First-principles data

| Crystal | Case | Theory | Remark | Result |
|---|---|---|---|---|
| W (110), bare | reaction HfCpCl3 → C5H4Cl3Hf* + H* (by C-H scission; HfCpCl3 = trichloro(cyclopentadienyl)hafnium), surface cell area 1.13 nm², p = 10 Pa | transition-state theory on optB88-vdW//r2SCAN+rVV10 | r2SCAN+rVV10 missed its lab check on sticking probabilities; a lower path may exist; with estimated vibrations | log kb (base 10, backward reaction, s⁻¹) at 250 °C 2.3; log10 of the fraction of impinging molecules that react at 250 °C 0.0 |
| clean (100) surface of TiN | reaction RuCp2 → C10H9Ru* + H* (by C-H scission, with the H going to the surface's N; RuCp2 = bis(cyclopentadienyl)ruthenium) at a full inhibitor layer of butanal (bound by butanal → C4H7O* + ½ H2; 5.6 per nm²), surface cell area 1.78 nm², p = 10 Pa | transition-state theory on rev-vdW-DF2//r2SCAN+rVV10 | not checked against measurements; a spectator ligand has slipped on or left its metal; an unconfirmed saddle; the inhibitors move aside, over an unknown barrier; with estimated vibrations | log kb (base 10, backward reaction, s⁻¹) at 250 °C 12.3 |
| amorphous SiO2 with 4.1 OH per nm² | reaction O-H* + Ru(acac)3 → O-Ru(acac)2* + Hacac (Ru(acac)3 = tris(acetylacetonato)ruthenium) at a full inhibitor layer of (dimethylamino)trimethylsilane (bound by SiMe3(NMe2) + H* → SiC3H9* + C2H7N; 2.8 per nm²), less one molecule per cell,, 1.45 nm² cell, gas at 10 Pa | transition-state theory on rev-vdW-DF2//r2SCAN+rVV10 | not checked against measurements; from a constrained structure, not a true saddle; one patch of a glass that a learned potential made; the slab has a lower form; the top may be a constrained point on the way into the layer; with estimated vibrations | log kb (base 10, backward reaction, s⁻¹) at 250 °C 4.3; log10 of the fraction of impinging molecules that react at 250 °C -22.1 |
| OH-terminated amorphous HfO2 (6.7 OH nm⁻²) | reaction O-H* + Hf(OtBu)4 → O-Hf(OtBu)3* + tBuOH (Hf(OtBu)4 = tetrakis(tert-butoxo)hafnium) at a full inhibitor layer of butanethiol (bound by BuSH + OH* → C4H9S* + H2O; 3.3 per nm²), less one molecule per cell,, surface cell area 1.19 nm², p = 10 Pa | transition-state theory on rev-vdW-DF2//r2SCAN+rVV10 | not checked against measurements; an unconfirmed saddle; one patch of a glass that a learned potential made; with estimated vibrations | log kb (base 10, backward reaction, s⁻¹) at 250 °C 11.9; log10 of the fraction of impinging molecules that react at 250 °C -7.2 |
| bare Ru(0001) | reaction C5H14NSi* + H2 → SiMe3(NMe2) + H* at a full inhibitor layer of (dimethylamino)trimethylsilane (bound by SiMe3(NMe2) → SiC5H14N* + ½ H2; 1.9 per nm²), 1.57 nm² cell, gas at 10 Pa | transition-state theory on optB88-vdW//r2SCAN+rVV10 | r2SCAN+rVV10 missed its lab check on layers' densities and losses; a barrierless path may exist | log kb (base 10, backward reaction, s⁻¹) at 250 °C 7.3; log10 of the fraction of impinging molecules that react at 250 °C -2.8 |
| bare Mo(110) | reaction MoCl5 → MoCl5* (between the inhibitors) at a full inhibitor layer of butanal (bound by butanal → C4H7O* + ½ H2; 5.9 per nm²), 1.54 nm² cell, gas at 10 Pa | transition-state theory on r2SCAN+rVV10 | not checked against measurements; each molecule is taken to wait as the bound ion; from a constrained structure, not a true saddle; the inhibitors move aside, over an unknown barrier; the top may be a constrained point on the way into the layer; with estimated vibrations | log kb (base 10, backward reaction, s⁻¹) at 400 °C 1.2 |
| amorphous Si3N4 surface with 4.3 NH2 nm⁻² and 4.3 NH nm⁻² | reaction N-H* + Mo(NMe2)4 → N-Mo(NMe2)3* + HNMe2 (Mo(NMe2)4 = tetrakis(dimethylamido)molybdenum) at a full inhibitor layer of acetylacetone (enol) (bound by Hacac + NH2* → C5H7O2* + NH3; 3.4 per nm²), less one molecule per cell,, surface cell area 1.16 nm², p = 10 Pa | transition-state theory on optB88-vdW//r2SCAN+rVV10 | not checked against measurements; its edge-sharing tetrahedra may be unusually reactive; its electronic state is in doubt; one patch of a glass that a learned potential made; the slab has a lower form; with estimated vibrations | log kb (base 10, backward reaction, s⁻¹) at 250 °C 3.1 |
| OH-terminated amorphous Al2O3 (7.2 OH nm⁻²) | reaction O-H* + BCl3 → O-BCl2* + HCl, surface cell area 1.11 nm², p = 10 Pa | transition-state theory on HSE06-D3(BJ)//r2SCAN+rVV10 | r2SCAN+rVV10 missed its lab check on sticking probabilities; a lower path may exist; one patch of a glass that a learned potential made; other bonds change too; the saddle may be that of another motion; the slab has a lower form; with estimated vibrations | log kb (base 10, backward reaction, s⁻¹) at 250 °C 7.8; log10 of the fraction of impinging molecules that react at 250 °C 0.0 |